compound & symmetry & case & method & remark & energy per atom referenced to the Cm-ordered phase with 44% unlike pairs [meV/atom] \\
\hline
GaAl2N3 & Cm & Cm order with 50% unlike pairs & PBE & doubtful: it includes the strain energy of another functional's geometry & -1.748 \\
Cd$_{2}$SSe & Cm, No. 8 & Cm-ordered, unlike-pair fraction 50% & PBEsol & - & -1.044 \\